Formula & Space group & Method & V/N [Å3/atom] \\
\hline
Ag1 Ca1 Ni1 Si2 & F222 & MACE-MPA-0 (machine-learned potential) & 17.4 \\